| compound | system | functional | remark | result |
|---|---|---|---|---|
| zinc-blende indium monophosphide | B-on-In substitution, neutral charge state | r²SCAN + T-matrix and Boltzmann transport | this method missed its lab check | lattice thermal conductivity at 300 K (1e17 defects/cm³) 64.0 W/(m K); lattice thermal conductivity at 300 K (1e18 defects/cm³) 62.5 W/(m K); lattice thermal conductivity at 300 K (1e19 defects/cm³) 51.8 W/(m K); lattice thermal conductivity at 300 K (1e20 defects/cm³) 26.0 W/(m K); lattice thermal conductivity at 300 K (1e21 defects/cm³) 10.1 W/(m K) |
| amorphous SiOCN with 11% H (modelled as Si40O40N18C10H14) | reaction Si-O + HF → Si-F + H-O of one molecule with one Si-O bond, at one 1.62 Å bond picked as typical, with the attacked Si bonded to 3 O and 1 N, and the leaving O to 2 Si at an angle of 120° to the bond | r²SCAN on r²SCAN+rVV10 geometries | the same calculation in r2SCAN+rVV10 missed its lab check on reaction energies; the glass is a bond-switching model; the attacked bond doesn't fully break | reaction energy (from the free gas and the empty glass, negative if favourable) 0.70 eV |